DFT results

[r2SCAN meta-GGA] YGa2Sn (space group P4/mmm): absorption of a small sphere in water (400 to 700 nm) = 11 μm²/μm³, absorption of a small sphere in water (700 to 1350 nm) = 3.3 μm²/μm³
[r2SCAN meta-GGA] CaNi2Al (space group Pmmn): absorption of a small sphere in water (400 to 700 nm) = 22 μm²/μm³, absorption of a small sphere in water (700 to 1350 nm) = 4.9 μm²/μm³
[r2SCAN meta-GGA] La3Ir3O11 (space group Pn-3): absorption of a small sphere in water (400 to 700 nm) = 4.4 μm²/μm³, absorption of a small sphere in water (700 to 1350 nm) = 11 μm²/μm³
[r2SCAN meta-GGA] Hf5Ru4Ag (space group P4/mmm): absorption of a small sphere in water (400 to 700 nm) = 13 μm²/μm³, absorption of a small sphere in water (700 to 1350 nm) = 5.3 μm²/μm³